Calculated properties

formula & symmetry & system & functional & remark & specific surface energy [J/m²] \\
\hline
Y-Ag-In compound Y3Ag2In & P4/mmm & (110)-oriented surface, thickness t = 5.1 Å & r²SCAN & - & 1.06 \\
wurtzite magnesium sulfide & - & (11-20)-oriented surface, thickness t = 14.1 Å & GGA-PBEsol & - & 0.61 \\
Nb4GaGe & P4/mcc & (101) surface, 4.0 Å film & HSE & doubtful: it includes the strain energy of another functional's geometry & 2.11 \\
Mg2Cd3S3Se2 & Imm2 & (100)-oriented surface, thickness t = 6.2 Å & GGA-PBEsol & - & 0.49 \\